DFT results

Crystal	Theory	Result
IrSi/InGaP2(110) Schottky junction	r2SCAN meta-GGA	energy per unit interface area 1.17 J/m^2
monoclinic Zn2V2O7(021)/triclinic In4Sn3O12(100) heterojunction	r2SCAN+rVV10 with HSE06 band edges	valence band discontinuity ΔE_v (positive if higher in the film) -0.03 eV; conduction band discontinuity ΔE_c (positive if higher in the film) 0.64 eV